Computed values

the TS2 structure on the Ga–As cleavage pathway of Ga(OH)2(H2O)-AsH2 (a molecular model of GaAs) reacting with H3PO4 in water (3 further explicit waters, etchant at 1 mol/L, a path on which the metal first binds the new group; at this point: 2 H transfers) was studied in ωB97M-V/SMD//B3LYP-D4, where its Ga-As Wiberg bond order (bond to the leaving group) equals 0.82, its intrinsic atomic orbital charge on the central Ga equals 1.13 e and its intrinsic atomic orbital charge on the leaving As equals 0.13 e.